When the reaction O-Mn(C5H5)* + H2S → O-Mn(SH)* + CpH (co-reactant's ligand exchange; following O-H* + MnCp2 → O-Mn(C5H5)* + CpH; the grafted Mn is bonded to one O and one OH of the surface) on α-cristobalite SiO2(101) with 4.9 single Si-OH groups per nm² (A = 1.63 nm² per surface cell) is calculated with r2SCAN+rVV10 (remark: the reference surface isn't in its lowest form; the reference surface relaxed to a lower form), the zero-point correction to the activation barrier (from the adsorbed state) is -0.09 eV, the zero-point correction to the transition-state energy (relative to the separated reactants) is -0.02 eV, the zero-point correction to the adsorption energy before reaction is 0.07 eV and the zero-point correction to the reaction energy (from the separated reactants to the separated products) is 0.09 eV.

We ran G0W0@ωB97X-D3(BJ)//ωB97X-D3(BJ) on gaseous Co(CF3)(CO)4 (name: tetracarbonyl(trifluoromethyl)cobalt) (remark: not checked against measurements) and found that its binding energy of occupied level 19 (counted from the highest, with levels of like energy grouped) is 39.8 eV.